Calculated properties

crystal; system; theory; remark; net number of unpaired spins (0.8 Å apart); net number of unpaired spins (0.9 Å apart); net number of unpaired spins (1 Å apart); net number of unpaired spins (1.1 Å apart); net number of unpaired spins (1.2 Å apart); net number of unpaired spins (1.6 Å apart)
helium–osmium neutral-atom pair in isolation; different orbitals for different spins, lowest state found; scalar-relativistic Hartree-Fock; unlike r2SCAN's; 2; 2; 2; 2; 2; 4